Formula & Symmetry & System & Functional & Result \\
\hline
cubic scandium titanium nitride Sc₃TiN₄ & Pm3̄m, No. 221 & under biaxial strain of -0.75% in the (110) plane & PET-OMAD-S (machine-learned potential) & average volume per atom 10.5 Å³/atom \\
KBa4Bi3O & I4/mcm & - & SevenNet-0 (machine-learned potential) & C44 12.12 GPa; Voigt-Reuss-Hill Poisson ratio ν_VRH 0.280; longitudinal wave velocity of the polycrystalline aggregate 2.616 km s⁻¹; polycrystalline shear wave velocity 1.446 km s⁻¹; θ_D from elastic constants 140.5 K \\